Computed values

AlGaTe5 (I-4, tetragonal) by DFT-LDA => formation enthalpy -0.26 eV atom⁻¹
Pt3In (I4/mmm, tetragonal) by r2SCAN+SOC => formation enthalpy -0.32 eV atom⁻¹
Nb6SnPb (Pm-3, cubic) by DFT-LDA => formation enthalpy -0.10 eV atom⁻¹
Cr3MoC2 (Fmm2) by r²SCAN => formation enthalpy 0.27 eV atom⁻¹